Simulation summary

CsRbTeF6 (P3), +0.5% biaxial strain in the (0001) plane by r2SCAN meta-GGA → volume per atom 19 Å³ per atom